DFT results

Pd_i in paratellurite (TeO2) was studied in HSE06 (remark: a lower state may be missing; this method missed its lab check on levels), where its ZPL energy for hole capture by the 0 charge state equals 2.17 eV, its reorganization energy for hole capture by the q = 0 defect equals 1.33 eV, its average phonon energy for hole capture in charge state 0 equals 35 meV, its lower bound on the electron–phonon coupling strength (Huang–Rhys S) for hole capture at defect charge 0 equals 37.7, its classical hole capture barrier from the configuration coordinate diagram (initial charge 0) equals 0.13 eV and its Eem (radiative h⁺ capture, initial charge 0) equals 0.84 eV.
Cu_i in argutite (GeO2) was studied in r²SCAN with HSE06 band edges (remark: a lower state may be missing), where its ZPL energy for hole capture by the +1 charge state equals 2.45 eV, its reorganization energy for hole capture by the q = +1 defect equals 1.57 eV and its classical hole capture barrier from the configuration coordinate diagram (initial charge +1) equals 0.12 eV.
Substitutional vanadium on the W site in monoclinic WO3 [P21/c] was studied in r²SCAN with HSE06 band edges (remark: this method missed its lab check on levels), where its ZPL (e⁻ capture at q = 0) equals 2.28 eV, its Franck–Condon shift for electron capture at charge 0 equals 0.44 eV, its mean phonon energy ħω for electron capture at q = 0 equals 53 meV, its classical barrier for nonradiative electron capture in the 0 charge state equals 1.94 eV and its luminescence band width at room temperature for capture of an electron by the defect with charge 0 equals 0.41 eV.
C_Al in tetragonal InAlP2 [P-4m2] was studied in r²SCAN with HSE06 band edges (remark: this method missed its lab check on levels), where its ZPL energy for hole capture by the 0 charge state equals 1.25 eV, its reorganization energy for hole capture by the q = 0 defect equals 0.61 eV, its average phonon energy for hole capture in charge state 0 equals 14 meV, its lower bound on the electron–phonon coupling strength (Huang–Rhys S) for hole capture at defect charge 0 equals 42.8, its classical hole capture barrier from the configuration coordinate diagram (initial charge 0) equals 0.16 eV and its emission FWHM at room temperature for hole capture in charge state 0 equals 0.43 eV.